Simulation summary

amorphous indium gallium zinc oxide with an atomic ratio of In:Ga:Zn = 4:1:1, hydroxyl's H at interstitial H (charge -1; with two electrons trapped on metals) / HSE06 on r²SCAN geometries (remark: such values missed their lab check, which had only other elements; a learned potential made the glass; some sites may ionize in a larger cell; some sites aren't minima in HSE06; most sites include a lasting rearrangement of the glass; most sites are probably less stable than at charge +1) / average absolute value of C_Q(²H) across 30 sites 0.244 MHz / minimum magnitude of the ²H quadrupolar coupling constant C_Q over 30 sites 0.139 MHz / ²H nuclear quadrupole coupling constant C_Q (absolute value, maximum over 30 sites) 0.300 MHz / ²H C_Q magnitude std. dev. (1σ, 30 sites) 0.048 MHz / ²H quadrupole coupling constant magnitude C_Q averaged over the 7 sites where the parent O is coordinated by 2 In 0.224 MHz / mean magnitude of the ²H quadrupolar coupling constant C_Q over the 7 sites whose O is bonded to 2 In and 1 Zn 0.244 MHz
amorphous indium gallium zinc oxide with an atomic ratio of In:Ga:Zn = 1:1:2, hydroxyl's H at interstitial H (charge +1) / HSE06 on r²SCAN geometries (remark: such values missed their lab check, which had only other elements; a learned potential made the glass; some sites include a lasting rearrangement of the glass) / average absolute value of C_Q(²H) across 34 sites 0.238 MHz / minimum magnitude of the ²H quadrupolar coupling constant C_Q over 34 sites 0.147 MHz / ²H nuclear quadrupole coupling constant C_Q (absolute value, maximum over 34 sites) 0.309 MHz / ²H C_Q magnitude std. dev. (1σ, 34 sites) 0.049 MHz / mean magnitude of the ²H quadrupolar coupling constant C_Q over the 7 sites whose O is bonded to 2 In and 1 Zn 0.249 MHz
indium zinc oxide (amorphous, 1 In per 3 Zn), H on metal at an O vacancy holding two H (charge +2) / HSE06 on r²SCAN geometries (remark: such values missed their lab check, which had only other elements; a learned potential made the glass) / average absolute value of C_Q(²H) across 7 sites 0.049 MHz / minimum magnitude of the ²H quadrupolar coupling constant C_Q over 7 sites 0.039 MHz / ²H nuclear quadrupole coupling constant C_Q (absolute value, maximum over 7 sites) 0.069 MHz / ²H C_Q magnitude std. dev. (1σ, 7 sites) 0.010 MHz